formula  space group  system  method  E_f [eV]
Au6CuInSn8  P-3m1  neutral Au interstitial, 48-atom cell, from the pure elements  DFT-PBEsol  -0.57